First-principles data

intermetallic Ni4Pt5Cu (space group No. 123) was studied in DFT (PBEsol), where its formation energy from the elements equals -0.09 eV/atom.